Calculated properties

HSE06 on r2SCAN geometries predicts that a Ga atom (bonded to 4 O; 3.28 Å from the defect) at an O vacancy (charge 0; the missing O was bonded to 2 Ga and 1 Zn; nearest metals Ga at 1.6 Å, Ga at 1.7 Å, Zn at 2.6 Å, Ga at 3.0 Å and Ga at 3.3 Å) in Ga-Zn-O in the amorphous phase (Ga:Zn at. ratio 5:1) (remark: such values missed their lab check; a learned potential made the glass) has a ⁷¹Ga C_Q of 19.1 MHz.

HSE06 on r2SCAN geometries predicts that a Ga atom (bonded to 4 O; 2.40 Å from the defect) at interstitial H (charge +1; as a hydroxyl; nearest metals Ga at 2.4 Å, In at 2.6 Å, Ga at 2.7 Å, Ga at 2.9 Å and Ga at 3.0 Å) in In-Ga-O in the amorphous phase (In:Ga at. ratio 1:5) (remark: such values missed their lab check; a learned potential made the glass) has a ⁷¹Ga C_Q of 15.8 MHz.

LAK on r2SCAN geometries gives a Ga atom (bonded to 6 O; 3.82 Å from the defect) at an O vacancy holding two H (charge +2; as one H on metal and a hydroxyl; the missing O was bonded to 1 In, 1 Ga and 1 Zn; nearest metals Ga at 2.0 Å, In at 2.2 Å, Zn at 2.2 Å, Ga at 3.2 Å and Ga at 3.8 Å) in amorphous InGaZnO_x (In/Ga/Zn molar ratio 1/4/1) (remark: such values missed their lab check; a learned potential made the glass) a ⁷¹Ga C_Q of -19.0 MHz.

HSE06 on r2SCAN geometries gives a Ga atom (bonded to 4 O; to 5 O without the defect; 3.98 Å from the defect) at an O vacancy (charge 0; the missing O was bonded to 1 In and 2 Ga; nearest metals Ga at 1.7 Å, In at 1.8 Å, Ga at 2.4 Å, Ga at 3.4 Å and Ga at 3.4 Å) in In-Ga-O in the amorphous phase (In:Ga at. ratio 1:2) (remark: such values missed their lab check; a learned potential made the glass; it may ionize in a larger cell) a ⁷¹Ga C_Q of -27.3 MHz.

LAK on r2SCAN geometries gives a Ga atom (bonded to 4 O; to 5 O without the defect; 2.49 Å from the defect) at an O vacancy holding one H (charge +1; as H on metal; the missing O was bonded to 2 Ga and 1 Zn; nearest metals Ga at 1.9 Å, Zn at 2.0 Å, Ga at 2.5 Å, Ga at 2.5 Å and Zn at 3.5 Å) in Ga-Zn-O in the amorphous phase (Ga:Zn at. ratio 2:1) (remark: such values missed their lab check; a learned potential made the glass; includes a lasting rearrangement of the glass) a ⁷¹Ga C_Q of -19.5 MHz.

LAK on r2SCAN geometries gives a Ga atom (bonded to 4 O; 3.36 Å from the defect) at an O vacancy (charge +2; the missing O was bonded to 4 Zn; nearest metals Zn at 2.3 Å, Zn at 2.5 Å, Zn at 2.7 Å, Zn at 2.7 Å and Ga at 3.3 Å) in Ga-Zn-O in the amorphous phase (Ga:Zn at. ratio 1:1) (remark: such values missed their lab check; a learned potential made the glass) a ⁷¹Ga C_Q of -8.6 MHz.

r2SCAN gives a Ga atom (bonded to 4 O; 2.61 Å from the defect) at interstitial H (charge -1; as a hydroxyl; nearest metals Zn at 2.4 Å, Ga at 2.6 Å, Zn at 2.6 Å, Ga at 2.6 Å and Zn at 3.0 Å) in Ga-Zn-O in the amorphous phase (Ga:Zn at. ratio 1:2) (remark: such values missed their lab check; a learned potential made the glass; metals trap two of the electrons, and in HSE06 such forms are almost never as stable as charge +1) a ⁷¹Ga C_Q of 15.3 MHz and an asymmetry parameter η of the electric field gradient tensor of 0.48.

LAK on r2SCAN geometries gives a Ga atom (bonded to 5 O; 3.84 Å from the defect) at interstitial H (charge -1; as H on metal; nearest metals Ga at 1.5 Å, Ga at 2.6 Å, Ga at 2.6 Å, Ga at 2.7 Å and Ga at 3.4 Å) in Ga2O3 in the amorphous state (remark: such values missed their lab check; a learned potential made the glass; usually not the lowest form at this charge) a ⁷¹Ga C_Q of 23.4 MHz.

HSE06 on r2SCAN geometries predicts that a Ga atom (bonded to 4 O at 1.79 to 1.86 Å) in amorphous InGaZnO_x (In/Ga/Zn molar ratio 1/3/2) (defect-free, quenched sample 8) (remark: such values missed their lab check; a learned potential made the glass) has a ⁷¹Ga C_Q of -15.2 MHz.